DFT results

With r2SCAN+rVV10, we obtain for the band of the O-H stretch of OH bonded to Hf (one mode per cell) at the reacting site before the step O-HfCl2(OH)* + H2O → O-HfCl(OH)2* + HCl (earlier: HfCl4 binds at O-H and loses Cl as HCl, then H2O replaces the grafted group's Cl with OH, releasing HCl) on OH-terminated α-cristobalite SiO2(101) with 4.9 single Si-OH groups per nm² (lateral cell size 1.6 nm²) (remark: such values missed their lab check in r2SCAN+rVV10) an ω_harm of 3805 cm⁻¹, an anharmonic wavenumber estimated from a Morse potential of 3621 cm⁻¹ and a harmonic wavenumber after deuteration (H → D) of 2769 cm⁻¹.